NiPtHf<sub>2</sub>Ge<sub>2</sub> (Cm) by BLYP → theoretical E<sub>gap</sub> 0.83 eV
(010)-oriented Nb<sub>2</sub>Te<sub>3</sub> surface (P2<sub>1</sub>/m), 5.4 Å film by HSE06 hybrid DFT → theoretical E<sub>gap</sub> 0.67 eV
Zn<sub>6</sub>Mg<sub>2</sub>SeS<sub>3</sub>Te<sub>4</sub> (Fmm2) by HSE06 hybrid DFT → theoretical E<sub>gap</sub> 2.14 eV
Nb<sub>2</sub>Cd<sub>2</sub>O<sub>7</sub> (C2/m) by WC → theoretical E<sub>gap</sub> 3.22 eV